1. monoclinic HfO$_{2}$ (P2$_{1}$/c), $\mathrm{Mg_{Hf}}$–$\mathrm{Sc_{Hf}}$, charge-state-specific ground-state geometry: HSE06 (remark: the supercell may bias an open shell's anisotropy; not checked against measurements) slope of the defect formation energy versus biaxial strain in the (001) plane (tensile positive) for charge state 0 -8 meV/%, dE_f/dε (uniaxial stress ∥ [100], tensile ε > 0, q = 0) -54 meV/%
2. ordered Hf$_{0.5}$Zr$_{0.5}$O$_{2}$ (Pc), $\mathrm{Sc_{Hf}}$–$\mathrm{W_{Hf}}$, alloy with ordered site occupancies, energetically preferred defect structure taken separately for each charge: r²SCAN (remark: the supercell may bias an open shell's anisotropy; not checked against measurements) strain derivative of the defect formation energy, dE_f/dε, for biaxial tension in the (001) plane, q = -1, E$_{F}$ at the VBM 41 meV/%, formation energy strain slope, uniaxial tension ∥ [100], q = -1, E$_{F}$ − E$_{VBM}$ = 0 42 meV/%
3. quartz (SiO$_{2}$) (P3$_{2}$21), $\mathrm{Al_{Si}}$–$\mathrm{Cu_{i}}$, charge-state-specific ground-state geometry: HSE06 (remark: the supercell may bias an open shell's anisotropy; not checked against measurements) strain derivative of the defect formation energy, dE_f/dε, for biaxial tension in the (001) plane, q = +1, E$_{F}$ at the VBM -78 meV/%, minimum ∂E$_{form}$/∂ε over orientations, uniaxial tension along [100] with lateral relaxation, charge state +1, Fermi level at E$_{v}$ -73 meV/%, maximum strain derivative of the defect formation energy over orientations, uniaxial tension along [100], charge state +1, Fermi level at the VBM -17 meV/%
4. theta-Al$_{2}$O$_{3}$ (C2/m), $\mathrm{Mg_{Al}}$–$\mathrm{Mg_{Al}}$, charge-state-specific ground-state geometry: DD-r2SCAN (remark: the pair may not be bound; the supercell may bias an open shell's anisotropy; not checked against measurements) strain derivative of the defect formation energy, dE_f/dε, for biaxial tension in the (001) plane, q = -1, E$_{F}$ at the VBM -263 meV/%, formation energy strain slope, uniaxial tension ∥ [100], q = -1, E$_{F}$ − E$_{VBM}$ = 0 -52 meV/%
5. β-Si$_{3}$N$_{4}$ (P6$_{3}$/m), $\mathrm{B_{Si}}$–$\mathrm{Mg_{Si}}$, charge-state-specific ground-state geometry: r²SCAN (remark: the supercell may bias an open shell's anisotropy; not checked against measurements) strain derivative of the defect formation energy, dE_f/dε, for biaxial tension in the (001) plane, q = -2, E$_{F}$ at the VBM -82 meV/%, minimum ∂E$_{form}$/∂ε over orientations, uniaxial tension along [100] with lateral relaxation, charge state -2, Fermi level at E$_{v}$ -74 meV/%, maximum strain derivative of the defect formation energy over orientations, uniaxial tension along [100], charge state -2, Fermi level at the VBM 23 meV/%
6. MgO, $\mathrm{Sc_{Mg}}$–$\mathrm{Ti_{Mg}}$, charge-state-specific ground-state geometry: r²SCAN (remark: the supercell may bias an open shell's anisotropy; not checked against measurements) biaxial strain coefficient of the defect formation energy ((001) plane, tensile positive), lowest value over all orientations, charge state +1, Fermi energy at the valence-band edge -107 meV/%, (dE_f/dε_∥)_max over orientations, (001) biaxial strain, tension positive, q = +1, E$_{F}$ = E$_{VBM}$ -100 meV/%, minimum ∂E$_{form}$/∂ε over orientations, uniaxial tension along [110] with lateral relaxation, charge state +1, Fermi level at E$_{v}$ -73 meV/%, maximum strain derivative of the defect formation energy over orientations, uniaxial tension along [110], charge state +1, Fermi level at the VBM -22 meV/%
7. monoclinic ZrO2 (P21/c), C on O's site next to Ga on Zr's site, in its lowest form at each charge: r²SCAN (remark: the supercell may bias an open shell's anisotropy; not checked against measurements) strain derivative of the defect formation energy, dE_f/dε, for biaxial tension in the (001) plane, q = +2, E$_{F}$ at the VBM -140 meV/%, formation energy strain slope, uniaxial tension ∥ [100], q = +2, E$_{F}$ − E$_{VBM}$ = 0 -52 meV/%